Simulation summary

## a-InZnO (In:Zn = 1:1), In atom (neighbours O at 2.07, 2.12, 2.24, 2.29, 2.29 and 2.42 Å; nearest metal Zn at 3.14 Å; 4.12 Å from the defect) at an O vacancy (charge +1; the missing O was bonded to 1 In and 2 Zn; nearest metals Zn at 1.8 Å, In at 2.0 Å, Zn at 2.3 Å, Zn at 3.4 Å and Zn at 3.5 Å)
DFT (r2SCAN) results
remark: a learned potential made the glass; this form is never the stable one in HSE06
s-orbital spin population in the atom's PAW sphere: 0.001 electrons
p-orbital spin population in the atom's PAW sphere: 0.001 electrons
l = 2 spin population in the atom's PAW augmentation sphere: 0.001 electrons

## aqueous Si(OH)2F-OSi(OH)3 + HF reaction (Si–O cleavage, SiO2 cluster model), 3 additional explicit water molecules, 1 M etchant, associative mechanism
DLPNO-CCSD(T)/CBS//B3LYP-D4 plus ωB97M-V/SMD solvation results
remark: this method missed its lab check
Gibbs free energy of the reactant complex relative to the separated reactants at 25 °C: 18.4 kJ mol⁻¹
Gibbs free energy change at 25 °C from the separated reactants to transition state 1 (Si-F bond-forming step): 47.8 kJ mol⁻¹
G_rel of the 1st intermediate (adduct, T = 25 °C, referenced to separated reactants): 25.3 kJ mol⁻¹
ΔG of TS2 vs. separated reactants (H transfer, 25 °C): 43.1 kJ mol⁻¹
ΔG(separated reactants → adduct Int2) at 25 °C: 39.0 kJ mol⁻¹
ΔG(TS3, Si–O cleavage) vs. separated reactants at 25 °C: 40.6 kJ mol⁻¹

## isolated neutral Na–Zr atom pair, lowest electronic state found, classical scattering, repulsive part of the potential, vs. center-of-mass energy
scalar-relativistic LDA results
remark: not checked against measurements
diffusion cross section at 100 eV: 3.40 Å²
diffusion cross section at 300 eV: 1.88 Å²
diffusion cross section at 1000 eV: 0.941 Å²
diffusion cross section at 3000 eV: 0.433 Å²

## amorphous SiO2 with 4.1 OH per nm², reaction O-H* + HfCl4 → O-HfCl3* + HCl at a full inhibitor layer of trimethoxy(propyl)silane (bound by Si(nPr)(OMe)3 + H* → SiC5H13O2* + CH4O; 2.8 per nm²), 1.45 nm² cell, gas at 10 Pa
transition-state theory on optB88-vdW//r2SCAN+rVV10 results
remark: not checked against measurements; one patch of a glass that a learned potential made; the separated products may be too high; the slab has a lower form; with estimated vibrations
E_a,des of the gaseous product at 250 °C (Arrhenius): 0.59 eV
log10 of the first-order rate constant for desorption of the gaseous product in s⁻¹ at 250 °C: 9.9

## N_Ru defect 1.3 Å beneath the Al-terminated (100) surface of RuAl, N moves off-site on relaxation
BEEF-vdW on rescaled rev-vdW-DF2 geometries results
remark: the same calculation in rev-vdW-DF2 missed its lab check on pure metals
substitution energy E_sub with NH3 gas minus 3/2 H2 as the N reservoir and solid Ru as the Ru reservoir: 1.26 eV
segregation energy E_seg with respect to the same type of site at a depth of 4.3 Å (negative if this site is favoured): -1.96 eV

## β-Ga2O3 (space group C2/m), missing oxygen atom complexed with a substitutional nitrogen impurity at the oxygen site, in the lowest-energy configuration along its migration path
DFT (r2SCAN) results
remark: a rival form or path lies close; not checked against measurements
relaxation volume in charge state -1 with the Fermi level at the valence band maximum: 0.9 Å³
relaxation volume in charge state -1 with the Fermi level at the conduction band minimum: -6.3 Å³

## aqueous equilibrium [TaO(OH)4(H2O)]⁻ + C6H8O7 ⇌ [Ta(C6H5O7)(OH)3]⁻ + 3 H2O, ligand, in any protonation state: citrate
r2SCAN-D4/SMD//B3LYP-D4 with no outer waters results
remark: not checked against measurements, and ωB97M-V/SMD's mean absolute error on binding constants is 8.1 log units
log K value for the reaction at 25 °C: 21.1

## an isolated pair of neutral N and In atoms, lowest electronic state found, spin-unrestricted
scalar-relativistic r2SCAN results
spin-squared expectation value ⟨S²⟩ at 0.15 Å: 0.00
spin-squared expectation value ⟨S²⟩ at 0.2 Å: 0.00
spin-squared expectation value ⟨S²⟩ at 0.25 Å: 0.00
spin-squared expectation value ⟨S²⟩ at 0.3 Å: 0.00
spin-squared expectation value ⟨S²⟩ at 0.35 Å: 0.00
spin-squared expectation value ⟨S²⟩ at 0.4 Å: 0.00